DFT results

Ti3ZnAl(010) surface (Cmcm), 10.3 Å thick film; HSE12; calculated band gap: 0.0 eV
Li2HfCl6 (R-3), isolated sheet, thickness of 3 layers; r2SCAN+D3(BJ)-ATM; electron affinity χ: 3.8 eV